According to DFT-HSE06, tetragonal lithium selenide Li2Se (space group #139) has a computed band gap of 3.5 eV.

At the DFT-r2SCAN level, monoclinic La3Zr5Ta2 intermetallic (space group #11) shows a computed band gap of 0.0 eV.

At the DFT-r2SCAN level, triclinic Fe3CoAl4 intermetallic (space group #1) shows a computed band gap of 0.0 eV.

According to DFT-r2SCAN, SrTiF6 (space group P42/mcm) has a computed band gap of 5.2 eV.

At the DFT-r2SCAN level, monoclinic barium lanthanum nickel arsenide Ba2La2NiAs4 (space group #14) shows a computed band gap of 0.0 eV.

According to DFT-HSE06, monoclinic aluminum oxide Al2O3 (space group #12) has a computed band gap of 5.4 eV. As measured, it has a band gap of 7.4 eV (θ).

At the r2SCAN+U level, triclinic yttrium manganese oxide Y3MnO6 (space group #2) shows a computed band gap of 1.3 eV.

According to DFT-r2SCAN, tetragonal CuGaSi2N4 (space group #82) has a computed band gap of 1.8 eV.

At the DFT-r2SCAN level, tetragonal MnFe8 intermetallic (space group #139) shows a computed band gap of 0.0 eV.

At the r2SCAN+rVV10 level, ZnGaSnSb3 (space group P2221) shows a computed band gap of 0.3 eV.

According to DFT-r2SCAN, triclinic YBeSiBO6 (space group #2) has a computed band gap of 6.3 eV.

At the DFT-HSE06 level, monoclinic manganese iron sulfide Mn5Fe2S8 (space group #3) shows a computed band gap of 1.9 eV.

At the DFT-r2SCAN level, orthorhombic barium titanium oxide Ba3Ti2O7 (space group #42) shows a computed band gap of 2.8 eV.

At the r2SCAN+rVV10 level, Zn3O2S (space group P1) shows a computed band gap of 0.8 eV.

According to DFT-r2SCAN, tetragonal lead fluoride PbF4 (space group #139) has a computed band gap of 2.7 eV.

At the DFT-HSE06 level, orthorhombic scandium telluride Sc2Te3 (space group #70) shows a computed band gap of 0.6 eV.

According to DFT-HSE06, monoclinic sodium ruthenium oxide Na5RuO4 (space group #12) has a computed band gap of 3.3 eV.

At the DFT-r2SCAN level, tetragonal zinc hafnium nitride ZnHfN (space group #129) shows a computed band gap of 0.0 eV.

According to DFT-HSE06, tetragonal SiB24C (space group #118) has a computed band gap of 2.0 eV.

According to DFT-HSE06, orthorhombic rubidium fluoride RbF (space group #63) has a computed band gap of 8.0 eV. In experiments on RbF (Fm-3m), the band gap is 10.0 eV (approximate value).

At the DFT-HSE06 level, trigonal actinium silver cadmium antimonide AcAgCdSb2 (space group #156) shows a computed band gap of 0.7 eV.

At the DFT-HSE06 level, hexagonal BN shows a computed band gap of 5.5 eV. Measurements on it find a band gap of 6.1 eV (h-BN).

According to DFT-HSE06, orthorhombic strontium calcium titanium oxide SrCaTi2O6 (space group #63) has a computed band gap of 3.6 eV.

According to HSE06+D3, As2O3 (space group Pnn2) has a computed band gap of 5.1 eV. Experiment gives As2O3 (monoclinic, P21/c) a band gap of 4.0 eV.